DFT results

amorphous InGaZnO4 of low density (5.24 g/cm³), O atom (bonded to 2 In and 1 Zn; 3.89 Å from the defect) at an O vacancy holding two H (charge +2; as one H on metal and a hydroxyl; the missing O was bonded to 2 Ga and 1 Zn; nearest metals Ga at 1.8 Å, Zn at 2.0 Å, Ga at 2.7 Å, Zn at 3.1 Å and Zn at 3.6 Å) by r²SCAN (remark: such values missed their lab check; a learned potential made the glass) => quadrupole coupling C_Q of ¹⁷O 3.75 MHz, field-gradient asymmetry η 0.20
amorphous In-Ga-Zn-O (In:Ga:Zn = 4:2:3), O atom (bonded to 2 In and 1 Zn; 3.38 Å from the defect) at an O vacancy holding one H (charge -1; as H on metal; the missing O was bonded to 3 In; nearest metals In at 1.4 Å, In at 2.1 Å, In at 2.3 Å, Zn at 2.9 Å and Zn at 3.3 Å) by LAK on r²SCAN geometries (remark: such values missed their lab check; a learned potential made the glass; it may ionize in a larger cell; metals trap two of the electrons, and in HSE06 such forms are almost never as stable as charge +1) => quadrupole coupling C_Q of ¹⁷O 4.42 MHz
amorphous In-Ga-Zn-O (In:Ga:Zn = 3:1:2), O atom (of a hydroxyl; neighbours In at 2.17 Å (which has 5 O), In at 2.29 Å (5 O), In at 2.38 Å (5 O); H at 0.972 Å; 0.97 Å from the defect) at an O vacancy holding two H (charge +2; as one H on metal and a hydroxyl; the missing O was bonded to 4 In; nearest metals In at 2.0 Å, In at 2.2 Å, In at 2.3 Å, In at 2.5 Å and Ga at 3.5 Å) by LAK on r²SCAN geometries (remark: such values missed their lab check; a learned potential made the glass; includes a lasting rearrangement of the glass) => quadrupole coupling C_Q of ¹⁷O -6.25 MHz, field-gradient asymmetry η 0.31